DFT results

Formula; Functional; Remark; Result
Si3Ge(112) (P-4m2) [diamond structure (110)] grown on copper indium sulfide (110) (I-42d); r2SCAN+rVV10; -; "work of separation 2.04 J/m²; shortest distance across 2.23 Å; interface dipole 0.151 eV"
zinc germanium phosphide (101) (I-42d) grown on germanium(110) (Fd-3m); r2SCAN+rVV10; -; "work of separation 1.49 J/m²; shortest distance across 2.30 Å; interface dipole -0.103 eV"
phosphorus pentoxide (100) (Pnma) grown on alumina(01-12) (R-3c); r2SCAN+rVV10; -; "work of separation 0.358 J/m²; shortest distance across 1.92 Å; interface dipole -0.807 eV"
zirconium carbide (100) (Fm-3m) grown on hafnium nitride (100) (Fm-3m); r2SCAN+rVV10; -; "work of separation 4.39 J/m²; shortest distance across 2.22 Å; contact potential 1.65 eV"
silicon nitride (10-10) (P31c) grown on strontium titanate (100) (Pm-3m), coincidence cell 2; r2SCAN+rVV10; -; "work of separation 2.01 J/m²; shortest distance across 1.63 Å; interface dipole 3.40 eV"
krypton difluoride (101) (I4/mmm) grown on molybdenum ditelluride (0001) (P63/mmc); r2SCAN+rVV10; -; "work of separation 0.530 J/m²; shortest distance across 1.93 Å; interface dipole 3.23 eV"
P63mc InN(10-10) on F-43m BAs(111)A, fit 2; r2SCAN+rVV10; -; "work of separation 3.16 J/m²; shortest distance across 1.49 Å; interface dipole 0.416 eV"
niobium(110) (Im-3m) grown on lithium niobate (11-20) (R3c); r2SCAN+rVV10; this method failed a lab check: work of separation; work of separation 2.64 J/m²
Cmcm Pd3S(001) on Pm-3n Nb3Te(110), fit 2; r2SCAN+rVV10; -; "work of separation 4.70 J/m²; shortest distance across 2.40 Å; contact potential 1.44 eV"
Fm-3m MgO(100) on P-42m AgIn5Se8(001); r2SCAN+rVV10; -; "work of separation 0.430 J/m²; shortest distance across 2.38 Å; interface dipole -0.321 eV"
molybdenum phosphide (0001) (P-6m2) grown on AlWO4(20-1) (C2/m); r2SCAN+rVV10; this method failed a lab check: work of separation; work of separation 1.91 J/m²
calcium carbonate (21-34) (R-3c) grown on zinc sulfide (110) (F-43m); r2SCAN+rVV10; -; "work of separation 0.483 J/m²; shortest distance across 2.03 Å; interface dipole -1.19 eV"
P63/mmc WSe2(0001) on Pm-3m RbGeI3(110); r2SCAN+rVV10; -; "work of separation 0.157 J/m²; shortest distance across 3.65 Å; interface dipole 0.0806 eV"
yttrium disilicide (001) (I41/amd) grown on beryllium oxide (10-10) (P63mc); r2SCAN+rVV10; this method failed a lab check: work of separation; work of separation 0.437 J/m²
ditantalum nitride (0001) (P-31m) grown on LuMg(111) (Pm-3m); r2SCAN+rVV10; -; "work of separation 3.35 J/m²; shortest distance across 2.15 Å; contact potential 1.89 eV"
Pnma SrRuO3(010) on I4/mmm Mn3Ga(001); r2SCAN+rVV10; -; "work of separation 4.59 J/m²; shortest distance across 1.82 Å; contact potential 0.414 eV"